Calculated properties

LAK on r²SCAN+rVV10 geometries gives 2H-WSe$_{2}$ (P63/mmc) substitutionally doped with silicon to 6.7×10²⁰ cm⁻³ (2.08% of the selenium sites) (layered bulk, periodic dopants (q = 0), undoped r2SCAN+rVV10 cell, w/o SOC) (remark: not checked against measurements) an energy of the lowest VBM-derived level in the doped crystal relative to the undoped VBM of -0.074 eV, a spectral weight w of the lowest-lying state split from the VB edge of 86 %, a shift caused by doping in the second lowest of the levels split from the top of the valence band of 0.813 eV and a spectral weight of the second-lowest VBM-derived level of 12 %.
TASK on r²SCAN geometries gives F-43m CdTe containing 4.5×10²⁰ cm⁻³ of Cu_Cd defects (3.12% of Cd sites) (neutral dopants in a periodic supercell, lattice constants fixed at the undoped r2SCAN+rVV10 values, without SOC) (remark: not checked against measurements) a shift of the lowest minority-spin VBM-derived level upon doping of -0.353 eV, a spectral weight of the lowest-energy component of the split valence band maximum in the minority-spin channel of 20 %, a ΔE on doping, 2nd-lowest split VBM level (minority spin) of 0.177 eV and a spectral weight of the second-lowest minority-spin level derived from the valence-band edge of 78 %.
r2SCAN gives F-doped cubic SrTiO$_{3}$ (Pm-3m) with 1.23% of the O sites substituted (6.2×10²⁰ cm⁻³) (periodic dopants in charge state q = 0, undoped lattice parameters from r2SCAN, w/o SOC) (remark: not checked against measurements; forms that distort the whole host were lower) an energy of the lowest VBM-derived level in the doped crystal relative to the undoped VBM of -0.204 eV, a spectral weight w of the lowest-lying state split from the VB edge of 11 %, a shift caused by doping in the second lowest of the levels split from the top of the valence band of -0.016 eV and a spectral weight of the second-lowest VBM-derived level of 87 %.
r²SCAN on r²SCAN+rVV10 geometries predicts that 2H-MoS$_{2}$ (P63/mmc) substitutionally doped with titanium to 7.7×10²⁰ cm⁻³ (4.17% of the molybdenum sites) (layered bulk, periodic dopants (q = 0), undoped r2SCAN+rVV10 cell, w/o SOC) (remark: not checked against measurements; its carriers just fill a band of the ordered array, and might be free in a random alloy) has an energy of the lowest VBM-derived level in the doped crystal relative to the undoped VBM of -0.691 eV, a spectral weight w of the lowest-lying state split from the VB edge of 9 %, a shift caused by doping in the second lowest of the levels split from the top of the valence band of 0.140 eV and a spectral weight of the second-lowest VBM-derived level of 89 %.
LAK on r²SCAN geometries predicts that InP (F-43m) with F on 3.12% of the P sites (6.1×10²⁰ cm⁻³) (periodic array of neutral dopants, at the undoped r2SCAN+rVV10 lattice, site symmetry mm2, no spin-orbit coupling) (remark: not checked against measurements; another form is close in energy, and other methods may prefer it) has an energy of the lowest VBM-derived level in the doped crystal relative to the undoped VBM of -0.091 eV, a spectral weight w of the lowest-lying state split from the VB edge of 58 %, a shift caused by doping in the second lowest of the levels split from the top of the valence band of 0.024 eV and a spectral weight of the second-lowest VBM-derived level of 29 %.
LAK on r²SCAN geometries predicts that Hf-doped MgZnO$_{2}$ (Pmc2₁), 12.5% Hf_Mg, 2.6×10²¹ cm⁻³ (ordered alloy, neutral dopant supercell, cell not relaxed after doping (undoped r2SCAN lattice), m site, no spin-orbit) (remark: not checked against measurements; the host is distorted throughout the cell) has an energy of the lowest VBM-derived level in the doped crystal relative to the undoped VBM of -0.428 eV, a spectral weight w of the lowest-lying state split from the VB edge of 31 %, a shift caused by doping in the second lowest of the levels split from the top of the valence band of -0.029 eV and a spectral weight of the second-lowest VBM-derived level of 43 %.